Computed values

Calculations on Y2Rh2Sn (C2/c) with the Boltzmann equation for a metal (r²SCAN, scaled by Ziman's formula, with PBEsol's spin-orbit correction) yield a phonon-limited resistivity at 77 K by Ziman's formula in r2SCAN, with any correction for spin-orbit coupling of 16.22 μΩ cm. Calculations on BaSi4O9 (P-6c2) with AMSET (on r²SCAN's bands) yield a mobility of electrons in the photodiode of 17.5 cm²/(V s) and a mobility of holes in the photodiode of 2.4 cm²/(V s). With r2SCAN meta-GGA, we obtain for Ti5In2C3 (No. 166) a volume of 14.0 Å³ per atom. Calculations on Sr2Ag5Zn5 (Pmmm) with anisotropic Eliashberg theory in r²SCAN yield a superconducting temperature by anisotropic Eliashberg theory in r2SCAN, with any correction for spin-orbit coupling of 0.9 K. Calculations on the (010) surface of Si2Te (Cmcm) with r²SCAN+rVV10 yield a surface energy of 0.17 J/m². With r²SCAN+rVV10, we obtain for Tb4TeS3(10-16) surface (No. 194) a work function of 3.09 eV. With r²SCAN, on the structure from HSE06, we obtain for TmCu3S3 (No. 148) an electronic permittivity in r2SCAN of 8.45. Calculations on Ca3NF3 (Pm-3m) with HSE06 hybrid DFT yield a calculated band gap of 3.40 eV. With r2SCAN meta-GGA, we obtain for the (110) surface of TiTa3N4 (Pm-3m) (remark: perhaps lowered by a distortion) a surface energy of 1.83 J/m². With r2SCAN meta-GGA, we obtain for ScPdP (Pnma) an energy of formation of -1.33 eV per atom. With r2SCAN meta-GGA, we obtain for Ag5Cr2F12 (No. 2) an energy of formation of -2.04 eV per atom. Experimentally, NiMnF6 (R-3) has a saturation moment per atom of 0.569 μB (LiSbF6 type, 4.2 K, magnetization vs 1/H). With r²SCAN+U, we obtain for NiMnF6 (No. 148) a largest atomic moment of 2.56 μB, a magnetisation of 0.64 T and a lead of parallel spins over the best other order of 5 meV per magnetic atom. With DFT (PBEsol), we obtain for TaPt (No. 51) a resistivity at 300 K of a square wire 8 nm wide, with spin-orbit coupling of 16.2 μΩ cm. Calculations on platinum disulfide (No. 166) with r²SCAN+D4 yield a bulk modulus of 46 GPa. Calculations on Hg2GeSe4 (No. 82) (carriers: holes) with HSE06 hybrid DFT yield a hole mass in HSE06, in the lightest direction of 0.61 mₑ, a hole mass in HSE06, in the heaviest direction of 0.78 mₑ, an assured density-of-states mass of the holes in HSE06 of 0.61 mₑ, a complexity factor of the holes in HSE06 of 0.9, an assured complexity factor of the holes in HSE06 of 0.9 and a least vertical distance from the holes' band to the next, near its edge, in HSE06 of 0.05 eV. Calculations on Y-123 (yttrium barium copper oxide) with r2SCAN meta-GGA yield a calculated band gap of 0.00 eV. Calculations on SrNi4Sn2 (No. 140) with r²SCAN+rVV10 yield a ratio of the second-greatest to the greatest of the three principal plasma energies of 0.79, a share of sunlight that a flat surface absorbs of 45 %, a transmittance of daylight through a film 200 nm thick of 0.00 %, a plasmonic quality −ε1/ε2 at 555 nm of 0.00, a reflectance at 555 nm of 40 % and a contrast of the reflectance between polarisations at 555 nm of 6 points. Calculations on FeCoB2 (No. 11) with r²SCAN+DMFT at 600 K with a fixed double counting (remark: with mostly assumed scattering) yield a paramagnet's electronic thermal conductivity at 600 K by DMFT of 10.5 W/(m K). With r²SCAN+rVV10 with independent particles and HSE06's gap, where absorption reaches 1 per μm, we obtain for CuMgInTe3 (No. 8) a photon energy at which absorption reaches 1 per μm of 1.54 eV. Calculations on hexagonal Mn5Si3 (double counting: fixed, bands: r2scan, kelvin: 600, wavelength: 5000) with r²SCAN+DMFT at 600 K with a fixed double counting, paramagnetic, from the conductivity under 0.5 eV yield a plasma energy of the conductivity under 0.5 eV by DMFT of 3.61 eV. With r2SCAN meta-GGA, we obtain for Cu2MgSiSe2S2 (No. 31) a net moment of 0.00 μB per atom. With derived from AMSET without the carriers' screening of phonons (r²SCAN's bands fitted to HSE06's, with spin-orbit coupling), and from the phonons' Boltzmann equation (r²SCAN+rVV10), we obtain for Mg4ZnSe5 (P21) (temperature: 300) a peak figure of merit with electrons at 900 K for the lattice scaled from 300 K of 0.103. Calculations on calcium magnesium nitride (No. 164) with Boltzmann equation in the hybrid HSE06 yield a share of the lattice thermal conductivity that is tunnelling between modes at 300 K by the Boltzmann equation in HSE06 of 2.07 %, a ratio of the best direction's lattice thermal conductivity to the worst's at 300 K by the Boltzmann equation in HSE06 of 1.25, a lattice thermal conductivity in HSE06 at 300 K in the worst direction of 13.3 W/(m K), a mean width of the phonons, as a share of their frequency, at 300 K by the Boltzmann equation in HSE06 of 1.57 % and a mean lattice thermal conductivity at 300 K by the Boltzmann equation in HSE06 of 15.51 W/(m K). Calculations on La2ZnO4(210) surface (No. 62) with r2SCAN meta-GGA yield an ionization potential of 4.95 eV. Experimentally, RhBe (Pm-3m) has a density of 9.036 g/cm³ (X-ray density). With DFT (PBEsol), we obtain for B2 RhBe a density of 8.91 g/cm³, an energy above competing phases of -62 meV/atom and a states at Fermi level of 0.68 per eV per atom. Calculations on LaGaSe2 (No. 6) with AMSET without the carriers' screening of phonons (r²SCAN's bands fitted to HSE06's, with spin-orbit coupling) yield a share of polar phonons in the pure crystal's scattering of electrons at 900 K of 97 %, a ratio of the best axis's peak power factor with electrons at 900 K by AMSET to the worst axis's at that doping of 17.3, a peak power factor with electrons at 900 K by AMSET along the best axis of 19.8 μW/(cm K²), a conductivity with 10¹⁹ electrons per cm³ at 900 K by AMSET of 29 S/cm and a mobility with 10¹⁹ electrons per cm³ at 900 K by AMSET of 18 cm²/(V s). With r2SCAN meta-GGA, we obtain for Sc5OsZn4 (No. 166) an energy of formation of -0.46 eV per atom. With r2SCAN meta-GGA, we obtain for Tl2Se5(010) surface (No. 12) a surface energy of 0.15 J/m². Calculations on wurtzite-derived orthorhombic zinc tin nitride (No. 33) with HSE06 hybrid DFT yield a lattice thermal conductivity along a at 300 K by the Boltzmann equation in HSE06 of 45.55 W/(m K), a lattice thermal conductivity along b at 300 K by the Boltzmann equation in HSE06 of 44.15 W/(m K), a lattice thermal conductivity along c at 300 K by the Boltzmann equation in HSE06 of 47.73 W/(m K), a free path beyond which half of the heat is carried at 300 K by the Boltzmann equation in HSE06 of 257.1 nm, a mean lattice thermal conductivity with one isotope of each element at 300 K by the Boltzmann equation in HSE06 of 52.73 W/(m K) and a share of the heat-carrying phonons' scattering that is by four-phonon collisions at 300 K by the Boltzmann equation in HSE06 of 5.1 %. With r²SCAN+U, we obtain for GeV3O9 (No. 9) a bulk modulus of 51 GPa. With r2SCAN meta-GGA, we obtain for the (211) surface of YAg4Al2 (I4/mmm) a work function of 4.06 eV. Calculations on Pb2YSbO6 (No. 15) with HSE06, with r²SCAN's spin-orbit correction yield a calculated band gap in the photodiode of 3.64 eV.